[HISS] (10-10)-oriented Sc3RhIn3Sn2 surface (P-62m), 19.0 Å thick film: density of states within about 0.2 eV of the Fermi energy = 0.261 states/eV per atom
[r2SCAN+rVV10] InGa3PAs3 (P1), Sn_{Ga} (next to 3 As and 1 P), 1 out of 12 (remark: doubtful): substitutional energy = 1.46 eV
[rMS-RPBEl] (001)-oriented Mg4Co surface (C2/c), 7.8 Å thick film: density of states within about 0.2 eV of the Fermi energy = 0.491 states/eV per atom, spin polarization P close to the Fermi level = -2.20 %, maximum local spin moment = 1.208 Bohr magnetons
[HISS] iron(II) fluoride (FeF2) (C2/m), (110)-oriented surface, 3.7 Å thick film (remark: not the ground state): maximum local spin moment = 3.591 Bohr magnetons
[HSE06] Rh2MoO6 (P42/mnm), (001) surface, 18.0 Å film (remark: doubtful): calculated band gap = 0.62 eV
[HSE06] Pt2CuAl (P4/mmm), In_{Pt}, 1 out of 16: density of states within about 0.4 eV of the Fermi energy = 0.186 states/eV per atom
[r2SCAN] RbKAuP (Ama2), Si substituting for P, 1 in 8: a = 6.389 Å, b lattice parameter = 7.504 Å, lattice parameter c = 10.05 Å, avg. dopant–NN distance (2 neighbors) = 2.403 Å, ΔV_atom/V_atom = 1.365 %
[mBEEF] V5As3 (C2/c), Ge_{As} (next to 2 As and 8 V), 1 out of 12 (remark: doubtful: the average over energy may be far from the value at the Fermi level itself, and can even change the other way): density of states within about 0.4 eV of the Fermi energy = 0.703 states/eV per atom
[HSE06] Co2AlSi2 (P-3m1), (10-10) surface, 10.1 Å film: work function φ = 4.61 eV
[PBEsol] (11-20)-oriented Pb2SnSSe2 surface (P-3m1), 6.3 Å thick film: work function φ = 4.07 eV
[PBEsol] Mg2ZnO3, (001) slab, approximately 13 Å thick, {100} in cubic notation: calculated band gap = 1.54 eV
[r2SCAN] (11-20)-oriented RuCo2PtAl4 surface (R-3m), 10.3 Å thick film: E_surf = 2.09 J m-2
[r2SCAN] Ca3Y3AgS8 (R-3m), neutral V_{Y}, 30-atom simulation cell: net magnetic moment of the simulation cell (spin only) = 1 Bohr magnetons, maximum local spin moment = 0.242 Bohr magnetons
[r2SCAN] Zn3Ga3Al (R-3), neutral V_{Al}, 28-atom simulation cell: mean radial shift ⟨Δr⟩ of the defect's first neighbours (negative if inward) = -0.108 Å, maximum host-atom displacement = 0.308 Å
[HSE06] Ti3C2O (C2/m), neutral V_{C} (site 3 of 3), 36-atom cell, chemical potentials of the pure elements (remark: doubtful: it includes the strain energy of another functional's geometry): energy of formation = 2.17 eV
[r2SCAN] double perovskite lanthanum zinc titanate, S_{O} (site 3 of 3), 1 out of 24 (remark: doubtful: the cell isn't fully relaxed): substitutional energy = 3.79 eV